Calculated properties

Task: estimate the HSE06 on r²SCAN geometries result for an O atom (bonded to 2 Ga and 1 Zn; 2.87 Å from the defect) at an O vacancy with one H 3.9 Å away (charge -1; as H on metal; the missing O was bonded to 3 Ga; the metals nearest to the vacant site are Ga at 1.3 Å, Ga at 1.5 Å, Zn at 1.8 Å, Zn at 3.2 Å and Zn at 3.3 Å) in amorphous Ga-Zn-O with Ga:Zn = 1:1 (remark: such values missed their lab check; a learned potential made the glass; metals trap two of the electrons).
Answer: NQCC C_Q for ¹⁷O -5.34 MHz

Task: estimate the LAK on r²SCAN geometries result for an O atom (bonded to 5 Zn; 2.94 Å from the defect) at interstitial H (charge -1; as H on metal; nearest metals Zn at 1.6 Å, In at 1.9 Å, Zn at 2.7 Å, Zn at 3.0 Å and Zn at 3.1 Å) in amorphous In-Zn-O with In:Zn = 1:3 (remark: such values missed their lab check; a learned potential made the glass; usually not the lowest form at this charge).
Answer: NQCC C_Q for ¹⁷O 2.28 MHz

Task: estimate the HSE06 on r²SCAN geometries result for an O atom (bonded to 1 In, 2 Ga and 1 Zn; 3.31 Å from the defect) at an O vacancy (charge +2; the missing O was bonded to 1 In, 2 Ga and 1 Zn; nearest metals In at 2.2 Å, Ga at 2.3 Å, Ga at 2.3 Å, Zn at 2.4 Å and Ga at 3.2 Å) in amorphous multicomponent oxide with In, Ga and Zn cations in a mole ratio of 1:2:1 (remark: such values missed their lab check; a learned potential made the glass; includes a lasting rearrangement of the glass).
Answer: NQCC C_Q for ¹⁷O 2.91 MHz

Task: estimate the LAK on r²SCAN geometries result for an O atom (neighbours Ga at 1.85 Å (which has 4 O), Ga at 1.89 Å (4 O), Zn at 2.13 Å (2 O), Zn at 2.20 Å (5 O); 3.36 Å from the defect) at an O vacancy holding one H (charge -1; as H on metal; the missing O was bonded to 1 Ga and 3 Zn; nearest metals Zn at 1.6 Å, Zn at 2.2 Å, Zn at 2.2 Å, Ga at 2.3 Å and Zn at 3.3 Å) in amorphous Ga-Zn-O with Ga:Zn = 1:5 (remark: such values missed their lab check; a learned potential made the glass; it may ionize in a larger cell; metals trap two of the electrons, and in HSE06 such forms are almost never as stable as charge +1; the sign means little, as η is near 1).
Answer: NQCC C_Q for ¹⁷O 4.02 MHz and η_Q 0.92